Computed values

r2SCAN run on CuTl2AsO4 (No. 14) finished: occupation n_4s per As atom = 0.6, normalized first moment of the occupied As 4s projected density of states about the VBM = -10.00 eV, occupation n_4p per As atom = 1.2, normalized first moment of the occupied As 4p projected density of states about the VBM = -6.48 eV, occupation n_2p per O atom = 5.0, normalized first moment of the occupied O 2p projected density of states about the VBM = -4.36 eV
r2SCAN run on AlZn2Hf2 (No. 65) finished: electric field gradient V_zz at Hf = -18.9 ×10²¹ V/m², Hf-site field-gradient asymmetry parameter = 0.20, absolute value of the nuclear quadrupole coupling constant of hafnium = 1540 MHz, highest Hf NQR frequency = 329 MHz, electric field gradient V_zz at Zn = 3.85 ×10²¹ V/m², Zn-site field-gradient asymmetry parameter = 0.50
r2SCAN run on TaNbW (Fmm2) finished: electric field gradient V_zz at Ta = -3.04 ×10²¹ V/m², Ta-site field-gradient asymmetry parameter = 0.74, absolute value of the nuclear quadrupole coupling constant of tantalum = 233 MHz, highest Ta NQR frequency = 47.0 MHz, electric field gradient V_zz at Nb = -3.14 ×10²¹ V/m², Nb-site field-gradient asymmetry parameter = 0.59
r2SCAN run on CaRhF6 (C2/m) finished: valence-band hole effective mass at an angle of 13° to the reciprocal axis a* = 9.2 m₀, m_h* along b = 21 m₀, hole eff. mass (13° from c) = 25 m₀
r2SCAN+U shifted to the HSE06 gap run on Cr2MoO6 (P42/mnm) finished: RI at 589 nm (polarization ⊥ c) = 2.92, c-axis refractive index at 589 nm = 3.03
r2SCAN+U shifted to the HSE06 gap run on U3O6S2 (No. 38) finished: RI at 589 nm (along a) = 2.64, refractive index n_b at 589 nm = 3.91, c-axis refractive index at 589 nm = 3.96
r2SCAN+U shifted to the HSE06 gap run on Fe4YGd3O12 (No. 6) finished: zero-frequency electronic refractive index = 2.21, high-frequency relative permittivity = 4.89, index of refraction n for 589 nm light = 2.30, static electronic birefringence = 0.041, birefringence (λ = 589 nm) = 0.048, reciprocal dispersive power = 19
r2SCAN run on Sc3CSe (Cmcm) finished: bulk modulus B_0 = 97 GPa